Formula & Space group & Case & Functional & Remark & Surface energy per unit area [J/m²] \\
\hline
HfPt2 intermetallic & Fm-3m & (311) slab & DFT-r2SCAN & perhaps lowered by a distortion & 1.04 \\
Sc7ZrV7O28(CO4) & Fmm2 & (010) slab & DFT-r2SCAN & - & 0.64 \\